Simulation summary

C2H4N4S (P21/c); r2SCAN+rVV10; C44: 9.6 GPa; C55: 1.8 GPa; C66: 13.1 GPa; C15: -0.3 GPa; C25: -2.2 GPa; C35: -1.2 GPa
orthorhombic Ge$_{2}$ON$_{2}$ (Cmc2$_{1}$); r²SCAN; C11: 183 GPa; C12: 42.8 GPa; C13: 31.8 GPa; C22: 159 GPa; C23: 16.9 GPa; C33: 253 GPa
orthorhombic Ta$_{3}$O$_{7}$F (Cmmm); r²SCAN; C44: 73.1 GPa; C55: 71.8 GPa; C66: 132 GPa
tetragonal BaPdZnSn$_{2}$ (P4/nmm); r²SCAN; C11: 99.3 GPa; C12: 32.1 GPa; C13: 50.8 GPa; C33: 93.7 GPa; C44: 26.1 GPa; C66: 27.0 GPa
monoclinic Ga$_{2}$Ge$_{2}$O$_{7}$ (P2$_{1}$/c); r²SCAN; C44: 54.5 GPa; C55: 60.9 GPa; C66: 57.0 GPa; C15: 28.8 GPa; C25: 17.7 GPa; C35: 14.9 GPa
Sr6YRh(BO3)6 (R-3); r²SCAN; C11: 139 GPa; C12: 51.0 GPa; C13: 66.5 GPa; C33: 203 GPa; C44: 51.2 GPa; C14: 0.1 GPa
calcite-type AlBO3 (R-3c); r²SCAN; C11: 534 GPa; C12: 150 GPa; C13: 93.5 GPa; C33: 354 GPa; C44: 120 GPa; C14: 24.1 GPa
trigonal Li$_{2}$CeN$_{2}$ (P$\bar{3}$m1); r²SCAN; C11: 240 GPa; C12: 78.7 GPa; C13: 64.1 GPa; C33: 182 GPa; C44: 64.6 GPa; C14: -26.1 GPa
monoclinic Y$_{6}$AgS$_{5}$ (C2/m); r²SCAN; C44: 67.1 GPa; C55: 66.8 GPa; C66: 49.1 GPa; C15: -24.1 GPa; C25: 24.6 GPa; C35: 0.2 GPa
orthorhombic EuCd$_{2}$ (Imma); r²SCAN; C44: 9.8 GPa; C55: 19.7 GPa; C66: 6.9 GPa
monoclinic RhPSe (P2$_{1}$/c); r²SCAN; C11: 266 GPa; C12: 71.7 GPa; C13: 67.3 GPa; C22: 339 GPa; C23: 71.7 GPa; C33: 297 GPa
orthorhombic V$_{6}$Mo$_{5}$Sb (Immm); r²SCAN; C44: 73.5 GPa; C55: 106 GPa; C66: 62.0 GPa
ScZrFeSi2 (C2/m); r²SCAN; C44: 95.3 GPa; C55: 81.6 GPa; C66: 102 GPa; C15: -11.1 GPa; C25: 2.5 GPa; C35: 8.8 GPa
orthorhombic Ca$_{3}$Ga$_{4}$ (Immm); r²SCAN; C44: 38.3 GPa; C55: 29.0 GPa; C66: 34.7 GPa
hexagonal TbHg$_{3}$ (P6$_{3}$/mmc); r²SCAN; C11: 91.8 GPa; C12: 62.6 GPa; C13: 52.5 GPa; C33: 120 GPa; C44: 21.0 GPa
orthorhombic Ca$_{2}$Ni$_{3}$ (Cmce); r²SCAN; C11: 127 GPa; C12: 52.0 GPa; C13: 66.3 GPa; C22: 102 GPa; C23: 51.3 GPa; C33: 121 GPa